{"formula": "polar o-phase (Pca21) HfO2 (010) film with 6 layers of metal ions and vacuum on both sides", "case": "polar axis c, with 3 H2O taken up on each face per 26 Å² cell", "xc": "LDA on r²SCAN+rVV10 geometries", "remark": "the same calculation in r2SCAN+rVV10 missed its lab check; the bare film is only metastable", "energy change from the bare film (per H2O taken up, negative if favorable) [eV]": -1.753}
{"formula": "a free-standing (100) film of 8 cation layers cut from tetragonal (P42/nmc) Hf0.5Zr0.5O2", "case": "indexed on a 3.6 × 3.6 × 5.2 Å cell, Hf and Zr in alternate planes, with 1 × (O added as a peroxide) on each face per 37 Å² cell", "xc": "HSE06 on r²SCAN+rVV10 geometries", "remark": "not checked against measurements; the bare film is only metastable; it may have no barrier to the lower form; only metastable", "energy change from the bare film (per O added as a peroxide, taking up O2, negative if favorable) [eV]": 0.212, "change in ionisation energy from the bare film (from the bulk band edge, mean of both faces) [eV]": -0.21}
{"formula": "a free-standing (010) film of 6 cation layers cut from polar orthorhombic (Pca21) ZrO2", "case": "polar axis c, with 2 × (O replaced by 2 F) on each face per 27 Å² cell", "xc": "r²SCAN+rVV10", "remark": "not checked against measurements; the bare film is only metastable; it may have no barrier to the lower form; only metastable", "energy change from the bare film (per O replaced by 2 F, taking up HF and giving off H2O, negative if favorable) [eV]": -2.590, "change in ionisation energy from the bare film (from the bulk band edge, mean of both faces) [eV]": 1.19}